Computed values

CsCdAs [P4/nmm]
functional: DFT (r2SCAN)
average volume per atom: 32 A^3/atom

1T-HfTe$_2$ [P$\bar{3}$m1]
functional: HSE06+D3(BJ)
density of states within about 0.4 eV of the Fermi energy: 0.170 states/eV per atom